DFT results

When Cuᵢ–N(O) in α-quartz SiO₂ (charge +2, spin 1, about C1 symmetry, nucleus: Cu with 1 N at 1.85 Å and 2 O at 1.91 to 2.21 Å, part of the defect, 1.85 Å from the atom with the most spin) is calculated with DD-PBE0 on HSE06 geometries (remark: transition-metal guests' couplings missed their lab check; the orbital term is left out, and may be large), the anisotropic part (A∥ − A_iso)/2 of the ⁶³Cu hyperfine interaction is 158 MHz.

We ran optB88-vdW//r²SCAN+rVV10 on the reaction [CH3O3S]* + Hf(NMe2)4 → NMe2* + [CH3O3S]Hf(NMe2)3* (Hf(NMe2)4 = tetrakis(dimethylamido)hafnium) at a full inhibitor layer of methanesulfonic acid (bound by MeSO3H → CH3SO3* + ½ H2; 6.1 per nm²), less one molecule per cell, on bare W(110) slab (1.48 nm² periodic slab model) (remark: not checked against measurements) and found that its ΔE_rxn (separated reactants → adsorbed products) is 0.56 eV.

We ran PBE0-D3(BJ)//ωB97X-D3(BJ) on the gas-phase ion-pair formation e⁻ + MgMeCl → MgMe⁺ + Cl⁻ + e⁻ (remark: not checked against measurements) and found that its Eth (thermochemical, 0 K) is 7.94 eV.

We ran PBE0-D3(BJ)//ωB97X-D3(BJ) on an intermediate of the gas-phase reaction HfI4 + HOSiH2OSiH2OH → Hf(OSiH2OSiH2OH)I3 + HI (singlet, whose only reacting bonds are the old Hf-I and the old H-O and the new Hf-O and the new H-O; path: proton relay through the neighboring OH; second reactant: a molecular model of a pair of neighbouring silanols; surface modeled: silica) (remark: not checked against measurements) and found that its ΔH_298 with respect to the isolated reactants is -62.1 kJ/mol.

We ran r²SCAN+rVV10//rev-vdW-DF2 on the reaction SiBr2N(CH3)2* → N(CH3)2* + SiBr2* on Si-terminated TaSi2(10-12) (remark: the same calculation in rev-vdW-DF2 missed its lab check) and found that its reaction barrier measured from the adsorbed reactant is 0.85 eV.

We ran r²SCAN+rVV10 on the reaction F* + H* → HF(g) (recombinative desorption) at the two atoms of one dimer (Si-F and Ge-H) on otherwise clean Si(001)-2×1 (computational cell spanning 2.36 nm^2) (remark: this method missed its lab check on barriers) and found that its activation energy is 2.41 eV, its reverse barrier from the adsorbed products is 0.07 eV and its effective activation barrier E_eff (maximum height of any state above any preceding state, desorption included) is 2.66 eV.

When one K atom on free-standing graphene with a Stone-Wales defect is calculated with r²SCAN+rVV10 (remark: not checked against measurements), the barrier to cross the sheet from its landing position is 11.85 eV.

When an O atom (of a hydroxyl; neighbours Zn at 2.00 Å (which has 4 O), Zn at 2.15 Å (4 O), In at 2.18 Å (6 O); H at 0.979 Å; 0.98 Å from the defect) at interstitial H (charge +1; as a hydroxyl; nearest metals Zn at 2.5 Å, Zn at 2.5 Å, In at 2.6 Å, Zn at 2.7 Å and Ga at 3.1 Å) in non-crystalline InGaZnO₄ (spectrum broadened by 1 eV, photon energies calibrated using the experimental ZnO peak) is calculated with LAK with a full core hole on r²SCAN geometries (remark: not checked against measurements; a learned potential made the glass; includes a lasting rearrangement of the glass), the cross section at the 1st of 2 maxima in the O K-edge NEXAFS spectrum is 1.21 Mb and the O K-edge XAS intensity at the top of peak 2 of 2 (as a cross section) is 1.27 Mb.